* Zr3S2Te4 (P3m1, No. 156), Hf(Zr) (site 2 of 3), 1 in 12: rev-vdW-DF2 (remark: doubtful: it includes the strain energy of another functional's geometry) substitution energy 0.17 eV
* nine-layer rhombohedral BaRuO3, F(O) (site 2 of 2), 1 in 18: DFT-PBEsol density of states within about 0.4 eV of the Fermi level 0.546 states/eV per atom
* Sc3PdGa2 (P4/mmm, No. 123): DFT (r2SCAN) density of states within about 0.4 eV of the Fermi level 0.514 states/eV per atom, shear modulus (Hill average) 41.76 GPa, Young's modulus (Hill average) 109.2 GPa, elastic constant C11 127.5 GPa, elastic constant C12 83.14 GPa, elastic constant C13 77.61 GPa
* CaPt2Ga2 (I4/mmm, No. 139), (100)-oriented surface, 4.1 Å film: r²SCAN+rVV10 computed band gap 0.00 eV